{"formula": "LiIrSe2", "sg": "R-3m", "case": "+3% biaxial strain in the (11-20) plane", "xc": "WC", "E_strain [meV per atom]": 10.42, "average in-plane stress (tensile positive) [GPa]": 3.052}
{"formula": "MgLaZn2Ge2", "sg": "P-3m1, trigonal", "xc": "SevenNet-l3i5 (machine-learned potential)", "Voigt–Reuss–Hill shear modulus [GPa]": 18.58, "Hill-averaged Young's modulus [GPa]": 50.54, "stiffness matrix element C11 [GPa]": 109.0, "stiffness matrix element C12 [GPa]": 59.50, "stiffness matrix element C13 [GPa]": 51.45, "stiffness matrix element C33 [GPa]": 54.50}